{"compound": "indium(III) sulfide (In2S3)", "space_group": "I41md, No. 109", "method": "DD-RSH-CAM with spin-orbit coupling", "theoretical excess of the least direct gap over the band gap by DD-RSH-CAM [eV]": 0.00}